1. titanium silicide (TiSi) (space group No. 62), helium trapped by the titanium vacancy: DFT (r2SCAN) (remark: not checked against measurements) common logarithm of the vacancy content per matrix atom that puts half of the He in He–vacancy complexes at 100 °C -38.3, common logarithm of the vacancy content per matrix atom that puts half of the He in He–vacancy complexes at 400 °C -21.2, common logarithm of the vacancy content per matrix atom that puts half of the He in He–vacancy complexes at 800 °C -13.3
2. CoAl intermetallic (space group No. 221), helium trapped by the cobalt vacancy: DFT (r2SCAN) (remark: not checked against measurements; run without spin, though r2SCAN would give the crystal moments) common logarithm of the vacancy content per matrix atom that puts half of the He in He–vacancy complexes at 100 °C -50.8, common logarithm of the vacancy content per matrix atom that puts half of the He in He–vacancy complexes at 400 °C -28.1, common logarithm of the vacancy content per matrix atom that puts half of the He in He–vacancy complexes at 800 °C -17.5
3. TiAl<sub>3</sub> intermetallic (space group No. 139), helium trapped by the aluminum vacancy, lowest-energy Al site: DFT (r2SCAN) (remark: not checked against measurements) common logarithm of the vacancy content per matrix atom that puts half of the He in He–vacancy complexes at 100 °C -36.0, common logarithm of the vacancy content per matrix atom that puts half of the He in He–vacancy complexes at 400 °C -20.4, common logarithm of the vacancy content per matrix atom that puts half of the He in He–vacancy complexes at 800 °C -13.2
4. zirconium silicide (ZrSi<sub>2</sub>) (space group No. 63), helium trapped by the zirconium vacancy: PBEsol on rescaled r2SCAN geometries (remark: not checked against measurements) common logarithm of the vacancy content per matrix atom that puts half of the He in He–vacancy complexes at 100 °C -31.2, common logarithm of the vacancy content per matrix atom that puts half of the He in He–vacancy complexes at 400 °C -17.7, common logarithm of the vacancy content per matrix atom that puts half of the He in He–vacancy complexes at 800 °C -11.5
5. Mo3Si (space group Pm-3n), He trapped at a vacancy of Si: r2SCAN+rVV10 on rescaled r2SCAN geometries (remark: not checked against measurements) common logarithm of the vacancy content per matrix atom that puts half of the He in He–vacancy complexes at 100 °C -45.3, common logarithm of the vacancy content per matrix atom that puts half of the He in He–vacancy complexes at 400 °C -25.6, common logarithm of the vacancy content per matrix atom that puts half of the He in He–vacancy complexes at 800 °C -16.4